| Crystal | Symmetry | Method | Result |
|---|---|---|---|
| NiSnTe | Pmn2₁, No. 31 | DFT-r2SCAN | electric field gradient (EFG) V_zz at tellurium nuclei 6.03 ×10²¹ V/m²; asymmetry parameter of the electric field gradient at Te 0.70 |
| Sc2MgAl5 | Amm2 | DFT-r2SCAN | ε_2^inter(3 eV) 19; ε_2^inter(5 eV) 10 |
| C₁₂H₁₁ClO₄S | P1̄, No. 2 | r²SCAN+rVV10 | electron effective mass at 25° from [101̄] 2.3 m₀; electron effective mass at 13° from [101] 3.1 m₀; electron effective mass at 10° from the normal to the ac plane 5.1 m₀ |
| Sr₂Pd₁₂Sb₇ | P3̄, No. 147 | DFT-r2SCAN | electric field gradient (EFG) V_zz at strontium nuclei -0.57 ×10²¹ V/m²; asymmetry parameter of the electric field gradient at Sr 0.00; absolute value of the nuclear quadrupole coupling constant of strontium 4.21 MHz; highest NQR transition frequency for Sr 0.702 MHz |
| La4InSnO | Cmcm | DFT-r2SCAN | ρλ along the worst axis 38.2 ×10⁻¹⁶ Ω m²; current spin polarization -1 % |
| Rb₂TlCaCl₅ | P4/mmm, No. 123 | r²SCAN+rVV10 | electron effective mass in the ab plane 0.47 m₀ |
| Cs2Sn(IO3)6 | R-3 | DFT-r2SCAN | bandgap pressure coefficient α_P -77.6 meV/GPa; calculated volume deformation potential of the band gap a_V 1.94 eV; calculated a_V (lowest direct gap) -0.34 eV; inverse volume compressibility 25.0 GPa |
| Ag₂BeSiO₄ | Pca2₁, No. 29 | r²SCAN shifted to the HSE06 gap | calculated onset–gap separation (E_onset − E_gap) 0.83 eV; direct optical absorption onset E_onset at 10 μm⁻¹ 4.82 eV; optical absorption coefficient for vertical transitions at a wavelength of 589 nm 0.00 per μm; η_max of an ideal 0.5 μm thick solar cell (direct transitions only) 3.3 % |
| Y2Rh6Si | Fm-3m | DFT-r2SCAN | lightness (L*) 82; CIE 1976 a* coordinate -3; CIE b* 4; CIELAB chroma C* 5 |
| AgCu₂RuF₈ | P1̄, No. 2 | r²SCAN+U | energy above the convex hull 57 meV per atom; mass density 5.17 g/cm3 |
| BaYF₅ | P4/mmm, No. 123 | r²SCAN+SOC | valence-band split-off energy 0.15 eV; hole-band spin splitting 0.00 meV; coefficient α of the SOC-induced valence-band spin splitting 0.00 eV Å; SOC-induced conduction-band spin splitting 0.00 meV; spin-splitting strength α in the conduction band 0.00 eV Å |
| MnRh₆Sn | P4/mmm, No. 123 | DFT-r2SCAN | Mn 3d contribution to N(E_F) in states per eV per Mn atom 0.57; Rh 4d contribution to N(E_F) in states per eV per Rh atom 0.91; Sn 5s contribution to N(E_F) in states per eV per Sn atom 0.084; Sn 5p contribution to N(E_F) in states per eV per Sn atom 0.12 |